| Compound | Space group | Method | Remark | Result |
|---|---|---|---|---|
| IrAsSe | Pca2$_{1}$ | r²SCAN | - | average Bader charge of Ir -0.04 e; average Bader charge of As 0.29 e; average Bader charge of Se -0.25 e |
| TiVC$_{2}$ | R$\bar{3}$m | r²SCAN | - | ρ × λ (worst axis) 10.8 ×10⁻¹⁶ Ω m² |
| SrCu2Ga | R-3m | r²SCAN | - | real permittivity ε′ at 633 nm -9.1; absorptive part ε$_{2}$ of the complex permittivity for 633 nm light 6.2 |
| CsSrInBr$_{6}$ | P312 | r²SCAN+rVV10 | - | electron effective mass in the ab plane 0.85 m0; effective electron mass in the c direction 0.77 m0 |
| Sr2Ca2Pd15 | R-3m | r²SCAN | - | ε″ (interband, 3 eV) 9.4; ε″ (interband, 5 eV) 5.4 |
| Co$_{8}$RhSe$_{8}$ | Fm$\bar{3}$m | r²SCAN | - | C$_{11}$ 158 GPa; C$_{12}$ 29.1 GPa; C$_{44}$ 44.8 GPa |
| Pd8InTe2 | C2/m | r²SCAN | - | DOS at E$_{F}$ 0.37 per eV per atom |
| Sc$_{5}$Ru$_{4}$Sn | P4/mmm | r²SCAN | metallic, and in good metals electrons carry most of the heat | ratio of bulk to shear moduli (K/G) 2.32; longitudinal wave velocity 5.31 km s⁻¹; transverse sound velocity 2.78 km s⁻¹; Debye velocity 3.11 km s⁻¹; Debye temperature 357 K; minimum lattice thermal conductivity 0.90 W/(m K) |